crystal, symmetry, case, functional, remark, result
ordered Si0.5Sn0.5, P-6m2, "+1.6% biaxial strain in (0001), no Poisson relaxation", GFN1-xTB (tight binding), -, total energy per atom referenced to zero strain 6.155 meV/atom; mean biaxial stress (tension positive) 2.115 GPa
CaYIrRh3 intermetallic, R3m, applied [0001]–[1-100] shear of +2.4%, CHGNet 0.3.0 (machine-learned potential), -, total energy per atom referenced to zero strain 1.280 meV/atom; shear stress τ 0.945 GPa
zinc-blende GaN, F-43m, +3% biaxial strain in the (110) plane, BEEF-vdW, -, total energy per atom referenced to zero strain 23.38 meV/atom; mean biaxial stress (tension positive) 10.25 GPa
barium strontium cadmium arsenide BaSrCdAs2, Cmc21, "-3% biaxial strain in (001), no Poisson relaxation", DFT-PBEsol, -, total energy per atom referenced to zero strain 20.93 meV/atom; mean biaxial stress (tension positive) -4.076 GPa
KTlCu4Nb2S8, Pm, "+2% biaxial strain in (100), no Poisson relaxation", DFT-r2SCAN, -, total energy per atom referenced to zero strain 2.503 meV/atom; mean biaxial stress (tension positive) 0.781 GPa
As4Se3, R-3m, "+1.5% uniaxial strain along [1-100], other dimensions held", rev-vdW-DF2, -, total energy per atom referenced to zero strain 1.643 meV/atom; tension-positive uniaxial stress 1.630 GPa
AlSb, P42/mnm, -1% uniaxial strain along [110], DFT (LDA), -, total energy per atom referenced to zero strain 0.446 meV/atom; tension-positive uniaxial stress -0.469 GPa
CuCdGaS3, Cm, "+3% biaxial strain in the (001) plane, other dimensions held", PET-OMAD-S (machine-learned potential), -, total energy per atom referenced to zero strain 16.97 meV/atom; mean biaxial stress (tension positive) 4.197 GPa
N, C2/c, +1% uniaxial strain along [001], rev-vdW-DF2, -, total energy per atom referenced to zero strain -0.066 meV/atom; tension-positive uniaxial stress 0.049 GPa
monoclinic nickel(II) tungstate, -, +2% (001) biaxial strain, SevenNet-0 (machine-learned potential), not the ground state, total energy per atom referenced to zero strain 5.762 meV/atom; mean biaxial stress (tension positive) 4.064 GPa
MoPd4 intermetallic, R-3m, +1.5% (0001) biaxial strain, SevenNet-0 (machine-learned potential), -, total energy per atom referenced to zero strain 6.195 meV/atom; mean biaxial stress (tension positive) 4.112 GPa
zirconium(IV) sulfide, P63mc, uniaxial strain ∥ [11-20]: +3%, PET-OMat-S+D3(BJ) (machine-learned potential), -, total energy per atom referenced to zero strain 7.309 meV/atom; tension-positive uniaxial stress 3.481 GPa
Sn4Ge7Si, P3m1, -2% biaxial strain in the (0001) plane, BLYP, doubtful, total energy per atom referenced to zero strain 6.838 meV/atom
t-zirconium dioxide, -, "under uniaxial strain of +2% in the [001] direction, other dimensions fixed", rigid-ion Morse (force field), doubtful, total energy per atom referenced to zero strain 8.935 meV/atom; tension-positive uniaxial stress 12.79 GPa
BiSbSeTe2, P2/m, "+1.5% uniaxial strain along [010], other dimensions held", PET-OMAD-S+D3(BJ) (machine-learned potential), -, total energy per atom referenced to zero strain 1.482 meV/atom; tension-positive uniaxial stress 1.067 GPa
yttrium bismuth oxide Y6BiO12, R-3, -3% (11-20) biaxial strain, MACE-MPA-0 (machine-learned potential), -, total energy per atom referenced to zero strain 18.91 meV/atom; mean biaxial stress (tension positive) -7.219 GPa